Simulation summary

At the optPBE-vdW level, MnBSn (space group P2_1/m) (remark: doubtful: it includes the strain energy of another functional's geometry) shows a formation energy of 0.30 eV per atom.

According to PBEsol, Ca3MgC4N8 (space group R-3m) has an elastic constant C13 of 57.27 GPa, an elastic constant C33 of 236.4 GPa, an elastic constant C44 of 7.11 GPa and a Poisson's ratio (Hill average) of 0.374.

At the rev-vdW-DF2 level, MoReS4 (space group P-3m1) (at 1.5 GPa) shows a calculated band gap of 0.00 eV.

According to MACE-MPA-0 (machine-learned potential), Ga3In2N4Sb (space group Cm) (remark: without LO-TO splitting) has a highest zone-center phonon of 526 cm⁻¹.